Computed values

Within LDA, the (0001) surface of SiGe [R-3m] (12.9 Å film, hydrogen-capped) is found to have an electron affinity of 3.86 eV.
Within vdW-DF-C09, a nanosheet of orthorhombic germanium monosulfide [#62] (layer number N = 1) (remark: doubtful: it relaxed to a cell whose proportions differ from the given one's by over 8%) is found to have a cleavage energy of 0.70 J/m2.